Calculated properties

BaCa2Mg (P4mm) was studied in DFT (r2SCAN), where its stiffness matrix element C<sub>11</sub> equals 24.6 GPa, its stiffness matrix element C<sub>12</sub> equals 11.7 GPa, its stiffness matrix element C<sub>13</sub> equals 14.9 GPa, its stiffness matrix element C<sub>33</sub> equals 16.7 GPa, its stiffness matrix element C<sub>44</sub> equals 14.4 GPa and its stiffness matrix element C<sub>66</sub> equals 17.9 GPa. Nb<sub>5</sub>Ta<sub>6</sub> (C2/m, No. 12) was studied in DFT (r2SCAN), where its average Bader volume per Ta atom equals 18.6 Å^3 and its average Bader volume per Nb atom equals 17.4 Å^3.